crystal & space group & system & method & result \\
\hline
Ni₂Au₂In & No. 15 & Sn substitutional on In (SnIn), 1 of 6 replaced & WC & mean density of states in a window of roughly ±0.4 eV centred on EF 0.666 states/eV per atom \\
CaPt₂AlSi & No. 129 & (100) surface plane, 12.4 Å thick & r2SCAN & surface energy σ 1.2 J m⁻² \\
CdZn₂S₃ & No. 9 & (010) surface plane, 11.7 Å thick & r2SCAN & surface energy σ 0.5 J m⁻² \\
Cs₂CdI₄ & No. 11 & - & HSE06 & calculated largest spacing between adjacent energy levels near the Fermi level 3.974 eV; calculated gap between the highest occupied and lowest unoccupied levels 3.974 eV \\
Ru₂Si & - & (010) thin film, thickness of about 8 Å, with substitution of the outermost Ru by Co & HSE12 & mean density of states in a window of roughly ±0.2 eV centred on EF 0.223 states/eV per atom; spin polarization near the Fermi level 14.05 %; largest local spin magnetic moment μ_spin 1.946 Bohr magnetons \\
Ti₂NbMoFe₂ & No. 12 & - & OFR2 & mean density of states in a window of roughly ±0.4 eV centred on EF 0.996 states/eV per atom \\
LaSn & No. 63 & (001) surface plane, 11.0 Å thick & SevenNet-l3i5 (machine-learned potential) & surface energy σ 0.6 J m⁻² \\
In₃Ga₃N₄As₂ & No. 8 & neutral vacant In site (VIn) (next to 3 N), supercell of 36 atoms & r2SCAN & mean density of states in a window of roughly ±0.4 eV centred on EF 0.088 states/eV per atom \\
BaCa3Ge2 & Pmc21 & (010) surface, 9.0 Å film & HSE06 & calculated minimum direct energy gap 0.524 eV \\
Mg4CuZn & I422 & (100) surface, 13.1 Å film & PBEsol & mean density of states in a window of roughly ±0.2 eV centred on EF 0.428 states/eV per atom \\
NbPtAu & No. 63 & - & PBEsol & K0 235 GPa \\
Pb₂CdSe₂Te & No. 164 & (101̄0) surface plane, 11.1 Å thick & HSE06 & electron affinity 4.0 eV \\
Al₂GeSe & No. 122 & (110) surface plane, 10.1 Å thick & SOGGA & ionization energy 4.9 eV \\
TiPdGe & No. 157 & Ta substitutional on Ti (TaTi), 1 of 9 replaced & LDA & mean density of states in a window of roughly ±0.4 eV centred on EF 0.631 states/eV per atom \\
CaCu₆Al₆ & No. 12 & neutral vacant Al site (VAl) (site 3 of 3), supercell of 26 atoms & r²SCAN+D3(BJ)-ATM & mean density of states in a window of roughly ±0.4 eV centred on EF 0.328 states/eV per atom \\
SrAuCuSi₂ & No. 119 & - & LDA & mean density of states in a window of roughly ±0.2 eV centred on EF 0.315 states/eV per atom \\